HfZrTiN3 in Imm2, (010) surface, 8.9 Å film by PBEsol -> average distance from each atom to its closest neighbor 2.129 Å, height difference between the highest and lowest nuclei in the film 6.776 Å, shortest interatomic distance d_min 2.046 Å
MgZnO2 in R3m, (11-20) surface, 8.2 Å film by PBE -> average distance from each atom to its closest neighbor 1.937 Å, height difference between the highest and lowest nuclei in the film 6.552 Å, shortest interatomic distance d_min 1.867 Å
Mo2STe3 in Pmc2_1, atomically thin sheet, 1 layer by rev-vdW-DF2 -> average distance from each atom to its closest neighbor 2.569 Å, thickness between the outermost atoms 3.769 Å, lattice parameter a 3.435 Å, length of lattice vector b 5.930 Å
Al6P3As2Sb in C2, (100) surface, 18.0 Å film by PBEsol -> average distance from each atom to its closest neighbor 2.406 Å, height difference between the highest and lowest nuclei in the film 16.56 Å, shortest interatomic distance d_min 2.339 Å
tin, (110) surface slab, about 10 Å thick, with In for the outermost Sn by PBEsol -> average distance from each atom to its closest neighbor 3.028 Å, thickness between the outermost atoms 8.300 Å, separation between a replacement atom and the closest atom in the rest of the thin film 3.030 Å
CaPd2As2 in I4/mmm, (100) surface, 4.3 Å film by r2SCAN -> average distance from each atom to its closest neighbor 2.521 Å, height difference between the highest and lowest nuclei in the film 2.559 Å, shortest interatomic distance d_min 2.440 Å
MoIr3 in Pm-3m, (111) surface, 6.7 Å film by PBEsol -> average distance from each atom to its closest neighbor 2.658 Å, height difference between the highest and lowest nuclei in the film 4.359 Å, shortest interatomic distance d_min 2.642 Å
CaF2-type cobalt disilicide, (311) surface, 9.6 Å film by PBEsol -> average distance from each atom to its closest neighbor 2.271 Å, height difference between the highest and lowest nuclei in the film 8.565 Å, shortest interatomic distance d_min 2.246 Å
Sn3PbO4, atomically thin sheet by PBEsol -> average distance from each atom to its closest neighbor 2.221 Å, thickness between the outermost atoms 2.441 Å, lattice parameter a 5.406 Å, average distance between Pb and its 4 nearest neighbours 2.327 Å, average distance between Sn and its 4 nearest neighbours 2.221 Å
HgMgS2 in P4/mmm, (110) surface, 10.7 Å film by PBEsol -> average distance from each atom to its closest neighbor 2.612 Å, height difference between the highest and lowest nuclei in the film 8.398 Å, shortest interatomic distance d_min 2.502 Å
tantalum(V) oxide in Cmmm, (110) surface, 7.4 Å film by PBE -> average distance from each atom to its closest neighbor 1.886 Å, height difference between the highest and lowest nuclei in the film 5.607 Å, shortest interatomic distance d_min 1.833 Å
BiGaCS in R3m, atomically thin sheet, 2 layers by PBE+D3(BJ) -> average distance from each atom to its closest neighbor 2.139 Å, thickness between the outermost atoms 12.09 Å, average interlayer spacing 8.021 Å
ScInN2, (110) surface slab, about 9 Å thick ({100} on the underlying cubic axes), with Al for the outermost Sc by PBEsol -> average distance from each atom to its closest neighbor 2.158 Å, thickness between the outermost atoms 6.947 Å, separation between a replacement atom and the closest atom in the rest of the thin film 1.937 Å
NbWMo in Fmm2, (100) surface, 7.9 Å film by PBEsol -> average distance from each atom to its closest neighbor 2.575 Å, height difference between the highest and lowest nuclei in the film 6.282 Å, shortest interatomic distance d_min 2.455 Å
Ga5AlN6 in P31m, (10-10) surface, 4.8 Å film by PBEsol -> average distance from each atom to its closest neighbor 1.859 Å, height difference between the highest and lowest nuclei in the film 3.249 Å, shortest interatomic distance d_min 1.837 Å
AlBN2, (11-20) surface slab, about 9 Å thick ({110} on the underlying cubic axes), with Sb for the outermost N by PBE -> average distance from each atom to its closest neighbor 1.668 Å, thickness between the outermost atoms 9.788 Å, separation between a replacement atom and the closest atom in the rest of the thin film 2.327 Å
ZrTiC2 in Pmmn, (010) surface, 4.5 Å film by PBEsol -> average distance from each atom to its closest neighbor 2.126 Å, height difference between the highest and lowest nuclei in the film 2.276 Å, shortest interatomic distance d_min 2.047 Å
lautite (CuAsS) in Pnma, (001) surface, 10.7 Å film by r2SCAN -> average distance from each atom to its closest neighbor 2.219 Å, height difference between the highest and lowest nuclei in the film 9.791 Å, shortest interatomic distance d_min 2.130 Å
CaAg2P2 in I4/mmm, (100) surface, 8.4 Å film by PBE -> average distance from each atom to its closest neighbor 2.554 Å, height difference between the highest and lowest nuclei in the film 6.413 Å, shortest interatomic distance d_min 2.182 Å
Ni2CuSn in Ama2, (100) surface, 6.4 Å film by PBEsol -> average distance from each atom to its closest neighbor 2.538 Å, height difference between the highest and lowest nuclei in the film 4.620 Å, shortest interatomic distance d_min 2.488 Å
vanadium dioxide, (100) surface slab, about 9 Å thick, with S for the outermost O by PBE -> average distance from each atom to its closest neighbor 1.923 Å, thickness between the outermost atoms 9.992 Å, separation between a replacement atom and the closest atom in the rest of the thin film 2.268 Å
In4GaP3As2 in R3m, (11-20) surface, 8.3 Å film by PBEsol -> average distance from each atom to its closest neighbor 2.501 Å, height difference between the highest and lowest nuclei in the film 7.155 Å, shortest interatomic distance d_min 2.349 Å
WSiC2 in R3m, (11-20) surface, 9.3 Å film by PBEsol -> average distance from each atom to its closest neighbor 1.894 Å, height difference between the highest and lowest nuclei in the film 8.013 Å, shortest interatomic distance d_min 1.799 Å
TiAlO3 in R-3, (11-20) surface, 7.4 Å film by PBE -> average distance from each atom to its closest neighbor 1.859 Å, height difference between the highest and lowest nuclei in the film 6.650 Å, shortest interatomic distance d_min 1.793 Å